Calculated properties

Compound, Symmetry, Functional, Result
Ta₂V₂AuC₃, P6₃/mmc, DFT (r2SCAN), closest V–C contact distance 2.03 Å; closest Ta–C contact distance 2.21 Å; closest V–Au contact distance 2.82 Å
La₄SnBi₂Se, P2/m, r2SCAN+rVV10, closest La–Se contact distance 3.19 Å; closest La–Sn contact distance 3.20 Å; closest La–Bi contact distance 3.27 Å
FrNbO3, P-1, DFT (r2SCAN), closest Nb–O contact distance 1.79 Å; closest Fr–O contact distance 3.00 Å
FrGdW2O8, C2/c, r2SCAN+U, closest W–O contact distance 1.78 Å; closest Gd–O contact distance 2.35 Å; closest Fr–O contact distance 2.99 Å
CaCu3Zn2, P6/mmm, DFT (r2SCAN), closest Cu–Zn contact distance 2.51 Å; closest Ca–Zn contact distance 2.99 Å
Ti₃Nb₃Sb₂, Pmm2, DFT (r2SCAN), NN Nb–Nb separation 2.57 Å; closest Ti–Nb contact distance 2.59 Å; NN Ti–Ti separation 2.62 Å; closest Ti–Sb contact distance 2.92 Å
K3SnBr6, R-3, r2SCAN+rVV10, closest Sn–Br contact distance 2.63 Å; closest K–Br contact distance 3.16 Å
Y3Pt3Ga8, C2/m, DFT (r2SCAN), closest Pt–Ga contact distance 2.51 Å; NN Ga–Ga separation 2.60 Å; closest Y–Ga contact distance 3.00 Å; closest Y–Pt contact distance 3.12 Å
calcium manganite (CaMnO₃), Cmcm, r2SCAN+U, closest Mn–O contact distance 1.89 Å; closest Ca–O contact distance 2.30 Å
Li3Rh2PaS6, C2/m, DFT (r2SCAN), closest Rh–S contact distance 2.46 Å; closest Li–S contact distance 2.50 Å; closest Pa–S contact distance 2.66 Å
NaInSn2Br6, P1, r2SCAN+rVV10, closest Sn–Br contact distance 2.68 Å; closest Na–Br contact distance 2.91 Å; closest In–Br contact distance 3.23 Å
Rb₂AuBr₂Cl₂, P-1, r2SCAN+rVV10, closest Au–Cl contact distance 2.42 Å; closest Au–Br contact distance 2.59 Å; closest Rb–Cl contact distance 3.25 Å